Q: What does r²SCAN give for Y2Cu4ZnSi3 [P-4m2]?
A: The shear modulus is 65.7 GPa, the Young's modulus is 167 GPa, the Poisson coefficient is 0.27, the ρ is 6.13 g/cm^3, the bulk modulus B is 120 GPa and the A_U is 0.36.

Task: estimate the r2SCAN+rVV10 result for BaSn2S5 [Pccn].
Answer: m_h* along a 2.2 m_e, hole effective mass along c 2.6 m_e and hole effective mass along [010] 2.7 m_e

Q: What does HSE give for orthorhombic Ba4FeTa10O30 [Imm2]?
A: The calculated energy gap including spin-orbit interaction is 2.59 eV.

Task: estimate the r²SCAN result for tetragonal LaMgIn3 [I-4m2].
Answer: mean imaginary dielectric constant ε₂ due to interband transitions at wavelengths of 800 to 2500 nm 32